DFT results

## CaCu2Al (R3m)
rev-vdW-DF2 results
density of states within about 0.2 eV of the Fermi level: 0.493 states/eV per atom
mean Fermi velocity: 6.075 10⁵ m/s

## Ru6V5Mg(001) surface (#71), 6.3 Å film
r2SCAN+rVV10 results
density of states within about 0.2 eV of the Fermi level: 1.041 states/eV per atom

## Ir2Ti3Ge3(10-10) surface (#189), 18.3 Å film
optB88-vdW results
density of states within about 0.2 eV of the Fermi level: 0.782 states/eV per atom

## In2Te(100) surface (#63), 4.3 Å film
r2SCAN+SOC results
remark: doubtful
density of states within about 0.2 eV of the Fermi level: 0.310 states/eV per atom

## AlOs, slab cut parallel to the (110) plane, about 11 Å thick, with Fe for the outermost Os
DFT-r2SCAN results
density of states within about 0.2 eV of the Fermi level: 0.685 states/eV per atom
spin polarisation near the Fermi level: -34.89 %
largest spin moment on one atom: 2.880 μB

## ZnV4C2S (#187)
DFT-PBEsol results
density of states within about 0.2 eV of the Fermi level: 0.672 states/eV per atom
shear modulus (Hill average): 124.6 GPa
Young's modulus (Hill average): 306.2 GPa
elastic constant C11: 365.6 GPa
elastic constant C12: 85.08 GPa
elastic constant C13: 126.2 GPa

## Au4Ba3, slab cut parallel to the (010) plane, about 12 Å thick, with Ni for the outermost Au
DFT-PBEsol results
density of states within about 0.2 eV of the Fermi level: 0.675 states/eV per atom
spin polarisation near the Fermi level: -3.58 %
largest spin moment on one atom: 0.122 μB

## Ni4Co(101) surface (#87), 8.8 Å film
DFT-HSE06 results
density of states within about 0.2 eV of the Fermi level: 0.189 states/eV per atom
spin polarisation near the Fermi level: 12.42 %
largest spin moment on one atom: 2.241 μB